Calculated properties

Compound; Space group; System; Functional; Remark; Result
wurtzite-derived zinc silicon nitride; -; silver dopant on a zinc site, 1 in 8; hybrid DFT (HSE06); doubtful: it includes the strain energy of another functional's geometry; substitution energy E_sub 4.0 eV
CsHg2GaSe4; I222, No. 23; (001) facet, 13.7 Å film; MS0; -; E_vac − E_CBM 3.8 eV
ZrNiB4; Cmmm, No. 65; platinum dopant on a nickel site, 1 in 4; SevenNet-0 (machine-learned potential); -; substitution energy E_sub 1.2 eV
Ga4Al4N7As; Cm, No. 8; -; r²SCAN+SOC; -; average DOS within approximately ±0.4 eV of the Fermi level 0.032 states/eV per atom
Nb3W; R-3m, No. 166; (0001) facet, 3.7 Å film; HISS; -; computed energy gap 0.0 eV
Rb3AuSn4; Pmmn, No. 59; -; DFT (r2SCAN); -; volume per atom 40 A^3/atom
In2Al2AsSb3; Pm, No. 6; cadmium dopant on an indium site (next to 4 Sb), 1 in 8; DFT (r2SCAN); -; "unit-cell edge length a 7.235 angstrom; unit-cell parameter b 4.336 angstrom; unit cell dimension c 7.688 angstrom; mean distance between the dopant and its 4 nearest neighbours 2.768 angstrom; relative change in mean atomic volume -0.425 %"
Sr3AsClBr2; P4/mmm, No. 123; sulfur dopant on a bromine site, 1 in 8; DFT (PBEsol); -; substitution energy E_sub 1.5 eV
Y3Sn2Ge2; Cmcm, No. 63; -; DFT-LDA; -; average DOS within approximately ±0.4 eV of the Fermi level 0.388 states/eV per atom
Pd5Ni; P4/mmm; (110) surface, 3.8 Å film; hybrid DFT (HSE06); doubtful; "average DOS within approximately ±0.2 eV of the Fermi level 0.359 states/eV per atom; degree of spin polarisation around E_F -51.33 %"
ScZr2InN; P4/mmm, No. 123; -; vdW-DF-cx; -; average DOS within approximately ±0.4 eV of the Fermi level 0.662 states/eV per atom
LaY2In; I-4m2, No. 119; (100) facet, 9.5 Å film; DFT (r2SCAN); -; average DOS within approximately ±0.2 eV of the Fermi level 1.331 states/eV per atom
TiNi2Al5; P2/m, No. 10; gallium dopant on an aluminum site (site 3 of 4), 1 in 20; PET-MAD-S 1.6 (machine-learned potential); -; substitution energy E_sub 0.1 eV
MgCdO2; Pmmn, No. 59; -; DFT (PBEsol); -; electron effective mass m* 0.22 mₑ
Nb2V3Al; R-3m, No. 166; -; hybrid DFT (HSE06); -; average DOS within approximately ±0.4 eV of the Fermi level 0.822 states/eV per atom
Sc3RhGa3Si2; P-62m, No. 189; -; PET-OMat-S (machine-learned potential); -; volume per atom 17 A^3/atom